When HP-Bi2O3 [P31c] is calculated with r2SCAN, the energy separation between the two highest valence bands is 0.00 eV.

We ran r2SCAN on PbFCl-type LaSeF and found that its energy separation between the two highest valence bands is 0.00 eV.

We ran r2SCAN on MgPdPt2O6 [Cmmm] and found that its energy separation between the two highest valence bands is 0.88 eV.

We ran r2SCAN+rVV10 on Rb₂YBiS₄ [No. 10] and found that its energy separation between the two highest valence bands is 0.56 eV.

We ran r2SCAN+rVV10 on K₂ThS₃ [No. 12] and found that its energy separation between the two highest valence bands is 0.00 eV.

When Cs₃AgSe₂ [No. 167] is calculated with r2SCAN+rVV10, the energy separation between the two highest valence bands is 0.00 eV.

We ran r2SCAN on PbZrO₃ [No. 62] and found that its energy separation between the two highest valence bands is 0.00 eV.

When CsGaGeSe₃ [No. 63] is calculated with r2SCAN+rVV10, the energy separation between the two highest valence bands is 0.80 eV.

We ran r2SCAN+rVV10 on RhBr₂Cl [No. 70] and found that its energy separation between the two highest valence bands is 0.00 eV.

We ran r2SCAN+rVV10 on La2MgS4 [Pnma] and found that its energy separation between the two highest valence bands is 0.00 eV.

When CuC3H6S3I [P-1] is calculated with r2SCAN+rVV10, the energy separation between the two highest valence bands is 0.23 eV.

We ran r2SCAN on LiY₂TaO₆ [No. 146] and found that its energy separation between the two highest valence bands is 0.05 eV.

We ran r2SCAN+rVV10 on CaAcPS [No. 160] and found that its energy separation between the two highest valence bands is 0.00 eV.

When K4IBr3 [Cmmm] is calculated with r2SCAN+rVV10, the energy separation between the two highest valence bands is 0.08 eV.

When Rb₃AcBi₂O₆ [No. 164] is calculated with r2SCAN, the energy separation between the two highest valence bands is 0.13 eV.

We ran r2SCAN on Cs₂TlRh₃F₁₂ [No. 166] and found that its energy separation between the two highest valence bands is 0.10 eV.

When RbBeF3 [P212121] is calculated with r2SCAN, the energy separation between the two highest valence bands is 0.00 eV.

When CsAg₃Se₂ [No. 164] is calculated with r2SCAN+rVV10, the energy separation between the two highest valence bands is 0.00 eV.

We ran r2SCAN+rVV10 on Ba₃BiI₃ [No. 221] and found that its energy separation between the two highest valence bands is 0.00 eV.

We ran r2SCAN on Fr2YAgF6 [Fm-3m] and found that its energy separation between the two highest valence bands is 0.00 eV.

When Ag₂P₇ [No. 12] is calculated with r2SCAN, the energy separation between the two highest valence bands is 0.07 eV.

When C₂₆H₃₆Al₂Cl₆N₂ [No. 2] is calculated with r2SCAN+rVV10, the energy separation between the two highest valence bands is 0.06 eV.

We ran r2SCAN on Rb2LiLa(BO3)2 [P21/c] and found that its energy separation between the two highest valence bands is 0.00 eV.

When La₄N₂Te₂Se [No. 12] is calculated with r2SCAN+rVV10, the energy separation between the two highest valence bands is 0.23 eV.